Calculated properties

PET-OMAD-S (machine-learned potential) gives ZrGe2 (space group P4/nmm) an E_form of -0.50 eV atom⁻¹. hybrid DFT (HSE06) gives MoRuAl (space group P-6m2) a computed band gap E_g of 0.00 eV. HSE06+D3(BJ) predicts that TiMo2S8 (space group P-3m1) (at 3 gigapascals) (remark: doubtful: the cell's symmetry or starting geometry may have kept it from a lower structure) has a computed band gap E_g of 0.00 eV. r²SCAN+D3(BJ) predicts that C10H6Te2 (space group P-1) (remark: doubtful: the cell isn't fully relaxed) has a hole effective mass (harmonic mean over directions) of 1.792 m_e. TPSS predicts that HfWCSi (space group R3m) has a density of states within about 0.2 eV of the Fermi energy of 0.299 states/eV per atom and an average Fermi velocity of 3.607 10⁵ m/s. DFT (PBEsol) predicts that ZrMo2SiC4 (space group P3m1) ((11-20) biaxial strain, ε = +0.5%) has a cell volume per atom of 12.7 A^3/atom. LAK predicts that GeSiO4 (space group P-421m) (+1.6% biaxial strain in the (100) plane, other dimensions held) has a computed smallest direct gap of 3.579 eV. AM05 gives Ti2Ta2N3 (space group I4/mmm) (cell parameters taken from Ti2W2N3) a density of states within about 0.2 eV of the Fermi energy of 0.469 states/eV per atom. mBJ gives Sr2CaMgCl8 (space group Cmmm) (+2% biaxial strain in the (100) plane, other dimensions held) a computed band gap E_g of 6.58 eV. MACE-MPA-0 (machine-learned potential) predicts that CdHfO3 (space group R-3) has an E_form of -2.68 eV atom⁻¹. DFT (PBEsol) gives CdGeN2 (space group I-42d) a B_0 of 163 GPa. PBEsol+DMFT gives Co3FePdNi3 (space group P4mm) a largest persistent d-electron local moment in the paramagnet of 2.472 μ_B and a largest instantaneous d-shell moment m_inst of 2.747 μ_B. hybrid DFT (HSE06) gives SrH2F4 (space group Fddd) an elastic-constant Debye temperature T_D of 326.3 K. DFT (PBEsol) gives Rh2Al3In3 (space group Pmc21) (at 6 GPa) a cell volume per atom of 17.2 A^3/atom. DFT (PBEsol) predicts that LaAsO4 (space group I41/amd) has a conduction-band effective mass of 0.55 m_e. SevenNet-l3i5 (machine-learned potential) gives In3Al2As4Sb (space group R3m) a B_0 of 52 GPa.